Computed values

At the rev-vdW-DF2 level, the reaction Rh(CH3C(O)CHC(CH2)O)(acac)* → Rh(acac)* + CH3C(O)CHC(CH2)O* on Rh(100) (acac: acetylacetonate) (remark: DFT didn't follow the whole path) shows a Rh-O bond length in the transition state (breaking bond) of 2.15 Å, an absolute value of the transition-state imaginary frequency, frozen slab of 138 1/cm, a total net Bader charge of the adsorbed species in the TS geometry of -0.79 e and a ZPE difference between transition state and initial state of -0.09 eV.